First-principles data

crystal; case; functional; result
gas-phase reaction Li(Me-amd) → Li + Me-amd; Me-amd: N,N'-dimethylacetamidinato; PBE0-D3(BJ); "Li-N distance to the leaving ligand in the reactant 1.870 Å; total Wiberg-Mayer bond order to the leaving ligand 0.33; Bader charge on the leaving ligand in the reactant -0.91 e; electronic dissociation energy to unrelaxed fragments 376 kJ/mol"
gas-phase reaction Li(acnac) → Li + acnac; acnac: 4-methylamino-3-penten-2-onato; PBE0-D3(BJ); "Li-N distance to the leaving ligand in the reactant 1.873 Å; Li-O distance to the leaving ligand in the reactant 1.746 Å; total Wiberg-Mayer bond order to the leaving ligand 0.29; Bader charge on the leaving ligand in the reactant -0.90 e; electronic dissociation energy to unrelaxed fragments 475 kJ/mol"